Calculated properties

1. thermal atomic layer deposition of Rh on Rh(111) using RhF6 and 1,3-cyclohexadiene, doses: 10 Pa for 2 s then 100 Pa for 10 s, with 5 s purges, chd: 1,3-cyclohexadiene: a mean-field microkinetic model on optB88-vdW//rev-vdW-DF2 (worse than guessing on published processes) (remark: this model missed its lab check; saturation is unsure, as dense layers rebuild the surface; no growth of Rh, with solid RhF3 favoured; that may be false, as this functional puts deposition too far uphill) net Rh growth per cycle (100 °C) 0.00 atoms/nm², net Rh growth per cycle (200 °C) 0.00 atoms/nm², net Rh growth per cycle (300 °C) 0.00 atoms/nm², net Rh growth per cycle (400 °C) 0.00 atoms/nm²
2. thermal ALD of RhSi on Si-terminated MnP-type RhSi(011) (axes b < a < c) from Rh(Me-amd)(CO)2, then SiH4, doses: 10 Pa for 2 s then 100 Pa for 10 s, with 5 s purges, Me-amd: N,N'-dimethylacetamidinate: a mean-field microkinetic model on RPBE//rev-vdW-DF2 (worse than guessing on published processes) (remark: this model missed its lab check; growth from the precursor alone may be false; the precursor already loosens a ligand as it lands; the model has no sink for the precursor's carbon, so any that stays limits growth; no growth of RhSi, with solid Si3N4 favoured; that may be false, as this functional puts deposition too far uphill; not yet steady) net Rh growth per cycle (100 °C) 0.013 atoms/nm², net Si growth per cycle (100 °C) 0.00 atoms/nm²